We ran scalar-relativistic r²SCAN on an isolated neutral Al–Ca atom pair (lowest-lying electronic state obtained) and found that its HOMO level at 1.6 Å separation is -2.61 eV, its HOMO level at 1.8 Å separation is -3.29 eV, its HOMO level at 2 Å separation is -3.43 eV, its HOMO level at 2.2 Å separation is -3.62 eV, its HOMO level at 2.4 Å separation is -3.63 eV and its HOMO level at 2.6 Å separation is -3.42 eV.
When an isolated neutral C–Mo atom pair (lowest-lying electronic state obtained) is calculated with scalar-relativistic r²SCAN, the HOMO level at 0.4 Å separation is -2.89 eV, the HOMO level at 0.45 Å separation is -2.65 eV, the HOMO level at 0.5 Å separation is -2.45 eV, the HOMO level at 0.6 Å separation is -2.21 eV, the HOMO level at 0.7 Å separation is -3.43 eV and the HOMO level at 0.8 Å separation is -2.38 eV.
When an isolated pair of neutral Na and Os atoms (lowest electronic state found) is calculated with scalar-relativistic r²SCAN, the HOMO level at 2 Å separation is -3.97 eV, the HOMO level at 2.2 Å separation is -3.64 eV and the HOMO level at 2.4 Å separation is -3.37 eV.
When an isolated pair of neutral F and In atoms (lowest electronic state found) is calculated with scalar-relativistic r²SCAN, the HOMO level at 0.5 Å separation is -4.32 eV, the HOMO level at 0.6 Å separation is -3.82 eV, the HOMO level at 0.7 Å separation is -3.50 eV, the HOMO level at 0.8 Å separation is -3.50 eV, the HOMO level at 0.9 Å separation is -3.41 eV and the HOMO level at 1 Å separation is -2.98 eV.
We ran scalar-relativistic r²SCAN on an isolated neutral Ti–Tl atom pair (lowest-lying electronic state obtained) and found that its HOMO level at 0.7 Å separation is -3.42 eV, its HOMO level at 0.8 Å separation is -2.26 eV, its HOMO level at 0.9 Å separation is -3.60 eV, its HOMO level at 1 Å separation is -3.64 eV, its HOMO level at 1.1 Å separation is -3.57 eV and its HOMO level at 1.2 Å separation is -3.95 eV.
We ran scalar-relativistic r²SCAN on an isolated neutral Se–Pd atom pair (lowest-lying electronic state obtained) and found that its HOMO level at 1.4 Å separation is -5.49 eV, its HOMO level at 1.5 Å separation is -5.57 eV, its HOMO level at 1.6 Å separation is -5.60 eV, its HOMO level at 1.8 Å separation is -5.58 eV and its HOMO level at 2 Å separation is -5.53 eV.
When an isolated neutral Rb–Te atom pair (lowest-lying electronic state obtained) is calculated with scalar-relativistic r²SCAN, the HOMO level at 0.3 Å separation is -3.41 eV, the HOMO level at 0.35 Å separation is -3.59 eV, the HOMO level at 0.4 Å separation is -2.45 eV, the HOMO level at 0.45 Å separation is -3.22 eV, the HOMO level at 0.5 Å separation is -3.88 eV and the HOMO level at 0.6 Å separation is -3.68 eV.
When an isolated pair of neutral W and Pb atoms (lowest electronic state found) is calculated with scalar-relativistic r²SCAN, the HOMO level at 0.45 Å separation is -3.50 eV, the HOMO level at 0.5 Å separation is -4.57 eV, the HOMO level at 0.6 Å separation is -4.76 eV, the HOMO level at 0.7 Å separation is -5.40 eV, the HOMO level at 0.8 Å separation is -5.22 eV and the HOMO level at 0.9 Å separation is -5.07 eV.